Compound  Space group  Method  Remark  Mixing energy relative to KNaCd2Bi2 and KNaCd2As2 in the P4mm structure [meV per atom]
K2Na2Cd4Bi3As  I4mm  LDA  doubtful: it includes the strain energy of another functional's geometry  15.21